{"compound": "Ta5TiCN5", "space_group": "P3m1", "method": "r²SCAN+SOC", "density of states within about 0.4 eV of the Fermi level [states/eV per atom]": 0.412}
{"compound": "monoclinic CoPtAl₂", "space_group": "P2₁", "method": "DFT-LDA", "density of states within about 0.4 eV of the Fermi level [states/eV per atom]": 0.714, "largest spin moment on one atom [μB]": 0.000}
{"compound": "trigonal Hf₆N₂O", "space_group": "P3̄1m", "method": "WC", "density of states within about 0.4 eV of the Fermi level [states/eV per atom]": 0.661}
{"compound": "monoclinic PdTeSe", "space_group": "P2₁/c", "system": "+1.6% strain along the [010] axis, no transverse cell relaxation", "method": "DFT-LDA", "density of states within about 0.4 eV of the Fermi level [states/eV per atom]": 0.526}
{"compound": "tetragonal Mn₂FeCoAl₈", "space_group": "I4/mmm", "method": "MS0", "density of states within about 0.4 eV of the Fermi level [states/eV per atom]": 0.281, "spin polarisation near the Fermi level [%]": -9.92, "largest spin moment on one atom [μB]": 0.979}
{"compound": "4Hb-TaS₂", "method": "r²SCAN+D3(BJ)", "density of states within about 0.4 eV of the Fermi level [states/eV per atom]": 0.511}
{"compound": "PtAu", "space_group": "P4/mmm", "system": "1 + 1 superlattice", "method": "DFT (PBEsol)", "density of states within about 0.4 eV of the Fermi level [states/eV per atom]": 0.974, "Drude plasma energy (mean over directions) [eV]": 6.954, "Drude plasma energy (in the basal plane) [eV]": 7.114, "Drude plasma energy (along c) [eV]": 6.623, "resistivity times mean free path, ρλ (mean over directions) [10⁻¹⁶ Ω m²]": 7.380, "resistivity times mean free path, ρλ (in the basal plane) [10⁻¹⁶ Ω m²]": 6.866}
{"compound": "B2 ScRu", "method": "DFT (r2SCAN)", "density of states within about 0.4 eV of the Fermi level [states/eV per atom]": 0.859, "highest zone-centre vibration of the computed cell [cm⁻¹]": 259.4}
{"compound": "tetragonal Zr₅ScRu₂Pt₄", "space_group": "I4mm", "method": "DFT (r2SCAN)", "density of states within about 0.4 eV of the Fermi level [states/eV per atom]": 0.647, "highest zone-centre vibration of the computed cell [cm⁻¹]": 257.6, "energy of mixing from Sc3RuPt2 and Zr3RuPt2 in the P4/mmm structure [meV/atom]": -2.029}
{"compound": "AlIn3PAs3", "space_group": "Cm", "method": "DFT (PBEsol)", "density of states within about 0.4 eV of the Fermi level [states/eV per atom]": 0.464, "highest zone-centre vibration of the computed cell [cm⁻¹]": 246.7, "energy of mixing from In4PAs3 and Al4PAs3 in the C2/m structure [meV/atom]": 13.84}
{"compound": "Heusler LaAg₂In", "method": "HISS", "density of states within about 0.4 eV of the Fermi level [states/eV per atom]": 0.334}
{"compound": "trigonal Nb₂Mo₂SSe₇", "space_group": "P3m1", "method": "r²SCAN+SOC", "density of states within about 0.4 eV of the Fermi level [states/eV per atom]": 0.381}
{"compound": "orthorhombic Pr₂CoCu₃B₄", "space_group": "C222", "method": "SCAN+rVV10", "density of states within about 0.4 eV of the Fermi level [states/eV per atom]": 0.716, "spin polarisation near the Fermi level [%]": 39.47, "largest spin moment on one atom [μB]": 1.957}
{"compound": "monoclinic Ni₅PtB₆", "space_group": "Cm", "method": "HISS", "density of states within about 0.4 eV of the Fermi level [states/eV per atom]": 0.125, "energy of mixing from PtB and NiB in the R-3m structure [meV/atom]": -15.07}
{"compound": "cubic HfPd₃", "space_group": "Pm3̄m", "method": "DFT (PBEsol)", "density of states within about 0.4 eV of the Fermi level [states/eV per atom]": 0.440}
{"compound": "orthorhombic InSb", "space_group": "Cmcm", "system": "biaxially strained by +3.6% in the (010) plane", "method": "LDA (VWN)", "density of states within about 0.4 eV of the Fermi level [states/eV per atom]": 0.459}